Computed values

CaAg2AlS4 (I-42m)
functional: r²SCAN
ħω_p: 2.47 eV
Fermi-surface rms average of v_F: 3.37 ×10⁵ m/s
ρ_0 × λ: 31.8 ×10⁻¹⁶ Ω m²
ħω_p,min: 1.33 eV
largest principal value of ω_p: 2.88 eV
ρλ product along the best axis: 24.6 ×10⁻¹⁶ Ω m²

HfCoPdZn (F-43m)
functional: r²SCAN
ħω_p: 3.89 eV
Fermi-surface rms average of v_F: 5.09 ×10⁵ m/s
ρ_0 × λ: 17.2 ×10⁻¹⁶ Ω m²